formula, case, method, remark, result
clean Mo(110), "ordered monolayer of the phosphonic acid C4H11O3P (R-PO(OH)2 → RPO3* + H2, R = butyl)", rev-vdW-DF2, "not checked against measurements; a small difference, which magnifies errors", "ΔE per added molecule (3.58 → 4.09 molecules/nm², ΔE < 0 favorable) -2.8 eV; ΔE per added molecule (4.09 → 4.77 molecules/nm², ΔE < 0 favorable) -2.9 eV"
clean Ru(0001), "inhibitor layer of C6H6 (bound by C6H6 → C6H6*), 1.57 nm² cell", optB88-vdW//r2SCAN+rVV10, r2SCAN+rVV10 missed its lab check on layers' densities and losses, reaction energy per added molecule from 0 to 0.6 per nm² -2.21 eV; reaction energy per added molecule from 0.6 to 1.3 per nm² -1.93 eV; reaction energy per added molecule from 1.3 to 1.9 per nm² -1.69 eV; reaction energy per added molecule from 1.9 to 2.5 per nm² -1.54 eV
clean Cu(100), "ordered monolayer of the phosphonic acid C2H7O3P (R-PO(OH)2 → RPO3H* + ½ H2, R = ethyl)", r2SCAN+rVV10 on rev-vdW-DF2 geometries, "not checked against measurements; a small difference, which magnifies errors; at one density or more, a proton has passed between the heads, so the equation gives their average form", "ΔE per added molecule (4.51 → 5.26 molecules/nm², ΔE < 0 favorable) -2.0 eV"
TiN(100) (clean surface), "inhibitor layer of pentanenitrile (bound by BuCN → C5H8N* + ½ H2), 1.78 nm² cell", rev-vdW-DF2//r2SCAN+rVV10, r2SCAN+rVV10 missed its lab check on layers' densities and losses, reaction energy per added molecule from 0 to 0.6 per nm² -0.95 eV; reaction energy per added molecule from 0.6 to 1.1 per nm² -1.02 eV; reaction energy per added molecule from 1.1 to 1.7 per nm² -1.00 eV; reaction energy per added molecule from 1.7 to 2.2 per nm² -1.13 eV; reaction energy per added molecule from 2.2 to 2.8 per nm² -0.95 eV; reaction energy per added molecule from 2.8 to 3.4 per nm² -0.28 eV